Sn2GeTe2Se4, two-dimensional crystal / DFT (r2SCAN) (remark: doubtful: it includes the strain energy of another functional's geometry) / alloy formation energy referenced to the corresponding Sn2GeSe6 and Sn2GeTe6 sheets: 16.19 meV/atom